HSE06 hybrid DFT predicts that niobium replacing hafnium next to lanthanum replacing hafnium in baddeleyite-type hafnium oxide (charge +1, spin 1/2, about C1 symmetry, nucleus: Hf with 7 O at 2.02 to 2.50 Å, 2.5 Å from the atom with the most spin) has a net spin on the atom (in its Voronoi cell) of -0.014 electrons, a net s spin on the atom (in its PAW sphere) of -0.001 electrons, a net p spin on the atom (in its PAW sphere) of -0.001 electrons and a net d spin on the atom (in its PAW sphere) of -0.013 electrons.
PBEsol on HSE06 geometries gives palladium replacing aluminum in wurtzite aluminum nitride (charge -1, spin 1, about Cs symmetry, nucleus: Pd with 4 N at 2.13 to 2.16 Å, part of the defect and with the most spin) a net spin on the atom (in its Voronoi cell) of 0.996 electrons.
PBEsol on HSE06 geometries predicts that a vacancy of Ge next to interstitial H in diamond-cubic Ge (space group Fd-3m) (at the measured lattice, charge 0, spin 1/2, about Cs symmetry, nucleus: H with 1 Ge at 1.54 Å, part of the defect, 2.75 Å from the atom with the most spin) (remark: probably depends on the cell's size; sensitive to the k-mesh) has a net spin on the atom (in its Voronoi cell) of 0.023 electrons.
DD-PBE0 on HSE06 geometries predicts that nickel replacing yttrium in cubic yttrium oxide (space group Ia3̄) (charge 0, spin 1/2, on the Y site with 6 O at a mean 2.28 Å, about Ci symmetry, nucleus: Ni with 4 O at 2.00 Å, part of the defect and with the most spin) has a net spin on the atom (in its Voronoi cell) of 1.144 electrons.
HSE06 hybrid DFT predicts that cobalt replacing boron in c-boron nitride (charge 0, spin 1, about Cs symmetry, nucleus: B with 4 N at 1.53 to 1.58 Å, 2.6 Å from the atom with the most spin, mean of 2 alike) has a net spin on the atom (in its Voronoi cell) of 0.006 electrons, a net s spin on the atom (in its PAW sphere) of 0.001 electrons and a net p spin on the atom (in its PAW sphere) of 0.001 electrons.
r²SCAN on HSE06 geometries predicts that Hf on Si's site next to Zr on Si's site in α-quartz SiO2 (space group P3221) (charge -1, spin 1/2, about C1 symmetry, nucleus: Hf with 4 O at 1.92 to 1.95 Å, part of the defect, 3.06 Å from the atom with the most spin) (remark: a lower, rearranged state exists) has a net spin on the atom (in its Voronoi cell) of 0.217 electrons.
HSE06 hybrid DFT gives silver replacing aluminum in alpha-alumina (charge -1, spin 1/2, about C1 symmetry, nucleus: Ag with 6 O at 2.02 to 2.31 Å, part of the defect and with the most spin) a net spin on the atom (in its Voronoi cell) of 0.541 electrons, a net s spin on the atom (in its PAW sphere) of -0.003 electrons, a net p spin on the atom (in its PAW sphere) of -0.002 electrons and a net d spin on the atom (in its PAW sphere) of 0.551 electrons.
r²SCAN on HSE06 geometries gives yttrium replacing hafnium next to antisite silicon on the hafnium sublattice in hafnon (hafnium silicate) (charge 0, spin 1/2, about Cs symmetry, nucleus: Y with 8 O at 2.20 to 2.50 Å, part of the defect, 2.5 Å from the atom with the most spin) (remark: a lower, rearranged state exists) a net spin on the atom (in its Voronoi cell) of -0.005 electrons.
DD-PBE0 on HSE06 geometries gives iridium replacing gallium in zincblende gallium arsenide (charge 0, spin 1, about Cs symmetry, nucleus: Ir with 4 As at 2.38 to 2.41 Å, part of the defect and with the most spin) (remark: the ground state is unsure) a net spin on the atom (in its Voronoi cell) of 0.831 electrons.
DD-PBE0 on HSE06 geometries gives a hydrogen interstitial defect next to nitrogen replacing oxygen in hexagonal lanthanum oxide (charge -1, spin 1/2, on the O site with 6 La at a mean 2.73 Å, about C3v symmetry, nucleus: La with 7 O at 2.36 to 2.82 Å, 4.23 Å from the atom with the most spin, mean of 3 alike) (remark: this charge is never the stable one) a net spin on the atom (in its Voronoi cell) of 0.044 electrons.
HSE06 hybrid DFT gives a hydrogen interstitial defect next to tellurium replacing phosphorus in zincblende gallium phosphide (space group F4̄3m) (charge +1, spin 1/2, about Cs symmetry, nucleus: Te with 4 Ga at 2.62 to 2.66 Å and 1 H at 2.64 Å, part of the defect, 5.98 Å from the atom with the most spin) (remark: this charge is never the stable one) a net spin on the atom (in its Voronoi cell) of 0.005 electrons, a net p spin on the atom (in its PAW sphere) of -0.001 electrons and a net d spin on the atom (in its PAW sphere) of 0.004 electrons.
r²SCAN on HSE06 geometries predicts that titanium replacing hafnium next to aluminum replacing hafnium in HZO (space group Pc) (polar orthorhombic phase, Hf and Zr in alternate (001) planes, charge -2, spin 1/2, about C1 symmetry, nucleus: O with 2 Zr at 2.09 to 2.22 Å, 1 Al at 2.10 Å and 1 Ti at 2.12 Å, 2.12 Å from the atom with the most spin) has a net spin on the atom (in its Voronoi cell) of 0.017 electrons.
HSE06 hybrid DFT gives a native carbon interstitial next to vanadium replacing silicon in 4H-silicon carbide (space group P6₃mc) (4H polytype, charge +2, spin 1/2, on the quasi-cubic site of Si, about Cs symmetry, nucleus: Si with 4 C at 1.86 to 1.92 Å, 3.55 Å from the atom with the most spin, mean of 2 alike) a net spin on the atom (in its Voronoi cell) of 0.031 electrons, a net s spin on the atom (in its PAW sphere) of 0.006 electrons, a net p spin on the atom (in its PAW sphere) of 0.017 electrons and a net d spin on the atom (in its PAW sphere) of 0.004 electrons.
PBEsol on HSE06 geometries predicts that Au on Si's site next to Te on Si's site in diamond cubic Si (space group Fd-3m) (charge +1, spin 1, about C3v symmetry, nucleus: Te with 3 Si at 2.57 Å and 1 Au at 2.74 Å, part of the defect, 2.74 Å from the atom with the most spin) (remark: the ground state is unsure) has a net spin on the atom (in its Voronoi cell) of 0.018 electrons.
HSE06 hybrid DFT predicts that tin replacing zinc next to silver replacing zinc in wurtzite zinc oxide (charge +2, spin 1/2, about C1 symmetry, nucleus: Sn with 5 O at 1.96 to 2.15 Å, part of the defect, 3.24 Å from the atom with the most spin) has a net spin on the atom (in its Voronoi cell) of -0.001 electrons, a net s spin on the atom (in its PAW sphere) of -0.001 electrons and a net p spin on the atom (in its PAW sphere) of -0.001 electrons.
r²SCAN on HSE06 geometries gives oxygen at a substitutional site next to magnesium at a substitutional site in cubic diamond (carbon) (charge 0, spin 1, about Cs symmetry, nucleus: C with 3 C at 1.49 to 1.50 Å and 1 Mg at 2.43 Å, with the most spin) (remark: the ground state is unsure) a net spin on the atom (in its Voronoi cell) of 0.659 electrons.
DD-PBE0 on HSE06 geometries gives osmium replacing titanium in rutile titanium dioxide (charge +1, spin 3/2, about D2h symmetry, nucleus: Ti with 6 O at 1.91 to 2.01 Å, 3.6 Å from the atom with the most spin, mean of 4 alike) a net spin on the atom (in its Voronoi cell) of 0.014 electrons.
r²SCAN on HSE06 geometries predicts that palladium replacing tin in rutile tin dioxide (space group P4₂/mnm) (charge +1, spin 1/2, about C2v symmetry, nucleus: O with 1 Pd at 1.95 Å and 2 Sn at 2.10 Å, 3.9 Å from the atom with the most spin) has a net spin on the atom (in its Voronoi cell) of 0.133 electrons.
DD-PBE0 on HSE06 geometries gives Cd on Ga's site next to a vacancy of N in wurtzite GaN (space group P63mc) (charge +1, spin 1/2, about Cs symmetry, nucleus: Ga with 4 N at 1.89 to 1.96 Å, 3.18 Å from the atom with the most spin) (remark: this charge is never the stable one) a net spin on the atom (in its Voronoi cell) of 0.002 electrons.
DD-PBE0 on HSE06 geometries predicts that interstitial Ag in beta-Si3N4 (space group P63/m) (charge -2, spin 1/2, about Cs symmetry, nucleus: Ag with 6 N at 2.55 to 2.89 Å and 5 Si at 2.63 to 2.92 Å, part of the defect, 2.7 Å from the atom with the most spin) (remark: this charge is never the stable one) has a net spin on the atom (in its Voronoi cell) of 0.152 electrons.
r²SCAN on HSE06 geometries gives gallium replacing silicon next to gallium replacing silicon in zincblende SiGe (an ordered alloy, charge -1, spin 1/2, about C2v symmetry, nucleus: Si with 4 Ge at 2.39 to 2.41 Å, 6.1 Å from the atom with the most spin, mean of 4 alike) (remark: the cell is far too small for this state) a net spin on the atom (in its Voronoi cell) of 0.009 electrons.
PBEsol on HSE06 geometries gives niobium replacing zirconium next to fluorine replacing oxygen in monoclinic zirconia (charge +1, spin 1/2, on the O site with 3 Zr at a mean 2.09 Å, about C1 symmetry, nucleus: F with 2 Zr at 2.15 to 2.28 Å and 1 Nb at 2.23 Å, part of the defect, 2.23 Å from the atom with the most spin) a net spin on the atom (in its Voronoi cell) of 0.036 electrons.
PBEsol on HSE06 geometries predicts that interstitial H next to interstitial H in ZrSiO4 (space group I41/amd) (charge -1, spin 1/2, about C1 symmetry, nucleus: Si with 4 O at 1.61 to 1.64 Å, 3.69 Å from the atom with the most spin) (remark: this charge is never the stable one) has a net spin on the atom (in its Voronoi cell) of 0.004 electrons.